DFT results

The reaction SiCl2(g) + H* → SiHCl2* (insertion in a surface bond) at a surface Ge atom on H-covered Ge(110) (1.36 nm² cell) was studied in r²SCAN+rVV10, where its new Si-Ge bond length in the product equals 2.40 Å and its new Si-H bond length in the product equals 1.48 Å.

The reaction SiH4(g) → SiH3* + H* (dissociative adsorption; SiH3 goes to the Ge atom and H to the Si atom) at the two atoms of one dimer (bare Si and bare Ge) on clean (2×1)-reconstructed Si0.75Ge0.25(001) under −1.0% epitaxial strain, matched to Si (2.36 nm² cell) was studied in r²SCAN+rVV10 (remark: one random arrangement of the alloy), where its new Si-Ge bond length in the product equals 2.37 Å and its new H-Si bond length in the product equals 1.49 Å.

The reaction SiCl2(g) → SiCl2* (addition to dangling bonds; the Si atom bridges the two sites) at two bonded surface atoms (bare Ge and bare Ge) on otherwise H-covered Si(110) (1.25 nm² cell) was studied in r²SCAN+rVV10, where its length of the shorter of the two newly formed Si–Ge bonds in the product equals 2.36 Å and its longer of the two new Si-Ge bond distances in the product equals 2.37 Å.